Calculated properties

r2SCAN+rVV10 gives bismuth scandium fluoride (BiSc₂F₃) (No. 38) a cell volume per atom of 19.4 Å³ per atom.
DFT (r2SCAN) predicts that gallium ruthenium oxide (Ga₂RuO₆) (No. 14) has a cell volume per atom of 11.3 Å³ per atom.
r2SCAN+U gives YCoMnF7 (P21/c) a cell volume per atom of 12.4 Å³ per atom.
r2SCAN+rVV10 gives sodium rhodium niobium oxide (NaRh₂NbO₆) (No. 62) a net spin moment of 0.00 μ_B/atom.
r2SCAN+rVV10 predicts that gallium tantalum selenide (Ga₂TaSe₅) (No. 7) has a D_calc of 5.86 g/cm³, an energy relative to competing phases of 39 meV/atom and an E_coh of 4.24 eV per atom.
r2SCAN+U predicts that MnFe₆In₃GaTiO₁₈ (No. 149) has a cell volume per atom of 11.3 Å³ per atom.
r2SCAN+rVV10 gives ZnFeAuSe3 (P4/nmm) a largest atomic magnetic moment of 2.94 μB, a μ_0M_s of 0.00 T, an unsigned degree of spin polarisation at E_F of 0.00 % and an E(lowest non-FM order) − E(FM) of -326 meV per magnetic atom.
DFT (r2SCAN) predicts that the Ti-Fe-Ga compound TiFe₄Ga₈ (No. 139) has a net spin moment of 0.49 μ_B/atom.
DFT (r2SCAN) predicts that the (001) surface plane of Co₂B (dicobalt boride) (No. 140) has an electron work function of 5.15 eV.
DFT (r2SCAN) gives YFe2Ge2 (I4/mmm) a cell volume per atom of 16.7 Å³ per atom.
DFT (r2SCAN) predicts that francium tungsten chloride (FrWCl₇) (No. 2) has an E_f of -1.28 eV per atom.
DFT (r2SCAN) gives nickel aluminum oxide (Ni₁₂AlO₂₆) (No. 148) a compression modulus of 70 GPa.
hybrid DFT (HSE06) predicts that trirutile Al₂TeO₆ has a cell volume per atom of 9.6 Å³ per atom.
r2SCAN+DMFT at 600 K gives gallium vanadium oxide (GaV₂O₆) (No. 14) (double counting: following, bands: r2scan, kelvin: 600) a share of the density of states projected onto magnetic ions at the poorer gap edge in dynamical mean-field theory (0 if there is no gap or a wide band sets it) of 0.00 %.
r2SCAN+rVV10 gives hauerite (MnS2) (Pa-3) a D_calc of 3.62 g/cm³, an energy relative to competing phases of 62 meV/atom and an E_coh of 3.94 eV per atom. Experiment gives it a density of 3.463 g/cm³ (hauerite (pyrite type), natural mineral, specific gravity).
DFT (r2SCAN) predicts that Nb3In6Si (Cm) has a D_calc of 7.34 g/cm³, an energy relative to competing phases of 89 meV/atom, an E_coh of 4.01 eV per atom and a DOS at the Fermi level of 0.52 per eV per atom.